According to GW (G0W0@PBE), CuAu-ordered GaAlN2 (P-4m2) has a calculated bandgap energy of 4.1 eV.
According to r²SCAN, PtAgCuAl (Pmmm) (+1.6% uniaxial strain along [010], other dimensions held) has a calculated bandgap energy of 0.0 eV.
According to TPSS, zinc-blende CdS (F-43m) (-3% biaxial strain in the (001) plane) has a calculated bandgap energy of 1.3 eV. Experimentally, unstrained CdS (sphalerite, F-43m) has a band gap of 2.4 eV.
According to vdW-DF, C5Si7 (P3m1) has a calculated bandgap energy of 0.0 eV.
According to RPBE+D3, AlBNAs (R3m) (-1.5% biaxial strain in the (10-10) plane) has a calculated bandgap energy of 0.2 eV.
At the PW91 level, Ta2O5 (I4/mmm) shows a calculated bandgap energy of 1.6 eV. When Ta2O5 (phase not stated) is measured, the band gap is 4.0 eV (approximate).
According to PBEsol+SOC, a freestanding sheet of GeSb2Te4 has a calculated bandgap energy of 0.5 eV.
According to GGA-PBEsol, ordered Ge0.5Sn0.25Si0.25O2 (Immm) (-0.8% biaxial strain in the (010) plane) has a calculated bandgap energy of 2.1 eV.
At the HSE03 level, Ge2BiSbSe5 (Cm) (remark: doubtful: the k-points may have missed a band edge, or a crossing of bands) shows a calculated bandgap energy of 0.3 eV.
According to GW (G0W0@PBE), ordered In0.25Ga0.75Se (P3m1) has a calculated bandgap energy of 1.5 eV.
According to r²SCAN+D3(BJ), CsBr (F-43m) has a calculated bandgap energy of 4.6 eV. In the lab, CsBr (CsCl type, Pm-3m) shows a band gap of 7.3 eV (mostly low-temperature values).
At the HSE06@PBE level, ordered Hf0.5Zr0.5SnSe4 (C2) (-1% biaxial strain in the (010) plane) (remark: doubtful: the step to a band edge, which was taken from another method's bands, may not hold here) shows a calculated bandgap energy of 1.7 eV.